SevenNet-0 (machine-learned potential) predicts that InB3Al2N6 (P3m1, #156) has an atomic volume of 9 Å3/atom. PBEsol predicts that a two-dimensional (2D) nanosheet of HfTaSSe3 (under an in-plane biaxial strain of -0.8%) has a mean nearest-neighbour distance of 2.530 angstrom, a separation of the outermost nuclei along the surface normal of 3.287 angstrom, a shortest S nearest-neighbour distance of 2.455 angstrom and a distance from S to its farthest first-shell neighbor of 2.501 angstrom. r2SCAN gives a sheet of TiSnTaS6 (+1.2% biaxial strain in its plane) an electronic density of states near the Fermi level (within about 0.2 eV) of 0.200 states/eV per atom, a total energy per atom referenced to zero strain of 2.781 meV atom⁻¹ and an avg. in-plane σ_2D (tension > 0) of 1.056 N/m. MACE-MPA-0 (machine-learned potential) predicts that MnFePtCo9 (P3m1, #156) has a Hill shear modulus of 83.27 GPa, a modulus of elasticity (Hill average) of 214.2 GPa, a single-crystal elastic constant C11 of 313.3 GPa, a single-crystal elastic constant C12 of 111.7 GPa, a single-crystal elastic constant C13 of 83.09 GPa and a single-crystal elastic constant C33 of 320.0 GPa.